MoSeTe (Cm), -0.5% biaxial strain in the (100) plane by HSE06@PBE → calculated bandgap energy 1.21 eV